Computed values

crystal & space group & system & method & result \\
\hline
V$_2$H & C222, orthorhombic & - & r2SCAN & DOS within ~0.2 eV of E$_F$ 0.642 states/eV per atom; ⟨v$_F$⟩ 3.544 10⁵ m/s; unscreened plasma energy averaged over polarisation directions 5.233 eV; ρ$_{0λ}$ averaged over transport directions 7.642 10⁻¹⁶ Ω m² \\
ZnPd$_2$Hf$_3$ & P4mm, tetragonal & - & HSE06 & DOS within ~0.2 eV of E$_F$ 0.617 states/eV per atom \\
NiP$_2$ & Pnnm, orthorhombic & - & r2SCAN & DOS within ~0.2 eV of E$_F$ 0.206 states/eV per atom; Voigt–Reuss–Hill shear modulus 99.16 GPa; E$_{VRH}$ 244.5 GPa; Poisson's ratio ν$_H$ in the Hill approximation 0.233; isotropic aggregate V$_P$ 7.637 km/s; transverse elastic wave velocity in the polycrystal 4.506 km/s \\
PdCoSi & F$\bar{4}$3m, cubic & at the lattice parameters of IrPdSi & PBEsol & DOS within ~0.2 eV of E$_F$ 0.732 states/eV per atom; ⟨v$_F$⟩ 3.834 10⁵ m/s; highest spin moment of any atom 0.000 μ_B; unscreened plasma energy averaged over polarisation directions 4.890 eV; ρ$_{0λ}$ averaged over transport directions 9.781 10⁻¹⁶ Ω m² \\
ZnAuSc$_2$ & P4/mmm, tetragonal & - & WC & DOS within ~0.2 eV of E$_F$ 0.556 states/eV per atom; ⟨v$_F$⟩ 3.578 10⁵ m/s \\
Sn$_3$SSe$_3$Te$_2$ & P3m1, trigonal & at the lattice parameters of Zr$_3$SSe$_3$Te$_2$ & LDA & DOS within ~0.2 eV of E$_F$ 0.286 states/eV per atom \\
Mo$_2$V$_4$N$_3$ & C2, monoclinic & - & r2SCAN & DOS within ~0.2 eV of E$_F$ 0.772 states/eV per atom; Voigt–Reuss–Hill shear modulus 137.7 GPa; E$_{VRH}$ 357.5 GPa; Poisson's ratio ν$_H$ in the Hill approximation 0.298; isotropic aggregate V$_P$ 8.069 km/s; transverse elastic wave velocity in the polycrystal 4.328 km/s \\
Zn$_2$Co$_2$Ge & P$\bar{3}$m1, trigonal & -2.4% axial strain along [11$\bar{2}$0] at fixed cross-section & r2SCAN & DOS within ~0.2 eV of E$_F$ 0.572 states/eV per atom; elastic strain energy 6.347 meV/atom; uniaxial stress σ (positive in tension) -6.458 GPa \\